decomposition Ni(CH$_{2}$CHCH$_{2}$)$_{2}$* → Ni(CH$_{2}$CHCH$_{2}$)(CH$_{2}$CCH$_{2}$)* + H* over Ni-terminated δ-Ni$_{2}$Si(100), indexed with b < a < c by rev-vdW-DF2 (remark: this method missed its lab check) → activation energy (E$_{a}$) relative to the adsorbed reactant state 0.98 eV
a-InGaZnO$_{4}$ with OH coverage of 6.9 nm⁻², O atom (in C8H20N2OTa; bonded to H and Ta, and to Ga of the surface) of the adsorbed product of the step O-Ta(NtBu)(NEt2)2* + H2O → O-Ta(NtBu)(NEt2)(OH)* + HNEt2 (earlier: Ta(NtBu)(NEt2)3 binds at O-H and loses NEt2 as HNEt2), θ = 0.86 nm⁻² by r2SCAN ΔSCF on r2SCAN+rVV10 geometries (remark: not checked against measurements; one small patch, and a learned potential made the glass; the surface is metastable, as it has a lower form; the product may have lower forms) → O 1s core-level shift with respect to O bound to 2 H atoms in gaseous H$_{2}$O -3.01 eV, initial-state term of ΔE$_{B}$(O 1s) relative to O attached to 2 H in H$_{2}$O gas 0.10 eV, O 1s BE shift due to final-state effects, referenced to O with 2 bonded H neighbors in H$_{2}$O vapor -3.11 eV